amorphous indium-zinc oxide (5:1 In:Zn), In atom (bonded to 6 O; to 7 O without the defect; 3.74 Å from the defect) at an O vacancy with one H 2.3 Å away (charge -1; as H on metal; the missing O was bonded to 1 In and 2 Zn; the metals nearest to the vacant site are Zn at 1.5 Å, Zn at 1.6 Å, In at 1.8 Å, In at 3.0 Å and In at 3.7 Å)
functional: DFT-r2SCAN
remark: such values missed their lab check, which had only other elements; a learned potential made the glass; it may ionize in a larger cell; metals trap two of the electrons, and in HSE06 such forms are almost never as stable as charge +1
indium-115 quadrupolar coupling C_Q: 231 MHz
electric field gradient asymmetry parameter: 0.78